Simulation summary

formula & case & theory & remark & trap energy E_T − E_V for the +3/+2 transition, with E_V of 4H-SiC [eV] \\
\hline
vacant Si site near the interface of SiO₂ on 4H-SiC(1-100) & in 4H-SiC at 1.0 Å from interface 1, a (3C, 1O)-coordinated site & TASK & one site in one model; one charge is only metastable; the defect moves or rebonds away from this site; includes a wider rearrangement of the stack; not converged with the cell's size; the same calculation in HSE06 missed its lab check & -0.37 \\